DFT results

Calculations on substitutional S on the P site (site 4 of 6) in triclinic In6AlP6As (space group P1) (1 in 12) with SevenNet-l3i5 (machine-learned potential) yield a substitution energy E_sub of -0.5 eV.

With r²SCAN, we obtain for substitutional Ga on the Bi site in rhombohedral BiAlO3 (space group R3c) (1 in 8) a substitution energy E_sub of 0.1 eV.

With r2SCAN+rVV10, we obtain for substitutional Ru on the Al site in wurtzite AlN (space group P63mc) (1 in 36) a substitution energy E_sub of 7.0 eV.

Calculations on substitutional Sn on the Zr site (15-fold site) in orthorhombic Zr3IrN (space group Cmcm) (1 in 18) with PBEsol yield a substitution energy E_sub of 1.6 eV.

Calculations on substitutional Cr on the Si site in scheelite-type ZrSiO4 (1 in 8) with PBEsol yield a substitution energy E_sub of 3.4 eV.

Calculations on substitutional Mn on the W site in hP12-WB2 (1 in 16) with PET-OMat-S (machine-learned potential) yield a substitution energy E_sub of 0.1 eV.

With PBEsol, we obtain for substitutional Sr on the Ca site in cubic Ca6Sn2NS (space group Fm-3m) (1 in 18) a substitution energy E_sub of 0.3 eV.

With SCAN+rVV10, we obtain for substitutional Sn on the Te site in trigonal PtTe2 (space group P-3m1) (1 in 18) (remark: doubtful: it includes the strain energy of another functional's geometry) a substitution energy E_sub of -0.2 eV.